MACE-MPA-0 (machine-learned potential) gives Ga4SrBa (F-43m, #216) (remark: without LO-TO splitting) a highest zone-center phonon frequency of 127 cm⁻¹. HSE06 hybrid DFT predicts that GaRu3 (Fm-3m, #225) has a formation energy of -0.07 eV per atom.